BaGa2Si2O8 (P-3)
functional: SevenNet-l3i5 (machine-learned potential)
formation energy: -2.5 eV per atom

Nb3TiC2 (Cm)
functional: PBEsol
formation energy: -0.6 eV per atom

ordered Sr0.5Ca0.5Sb2O6 (P-31m)
functional: MACE-MPA-0 (machine-learned potential)
formation energy: -2.1 eV per atom

LaSc2S4Br (P4/mmm)
functional: MACE-MPA-0 (machine-learned potential)
formation energy: -1.9 eV per atom

ScCu2InO4 (P2/m)
functional: WC
remark: doubtful: it includes the strain energy of another functional's geometry
formation energy: -1.7 eV per atom

MnCoPtNi9 (P4mm)
functional: PBE
remark: doubtful: it includes the strain energy of another functional's geometry
formation energy: 0.0 eV per atom

LaAlO3 (P3m1)
functional: SCAN
formation energy: -3.1 eV per atom
lab value: La2Al2O6 (R-3c): formation enthalpy -3588 kJ/mol (298 K)

PbIn2ZrO6 (R32)
functional: r2SCAN
formation energy: -2.0 eV per atom